## Ba2Pd3Zn5 [Ibam]
r2SCAN results
shortest Pd–Zn distance: 2.57 Å
shortest Ba–Pd distance: 3.34 Å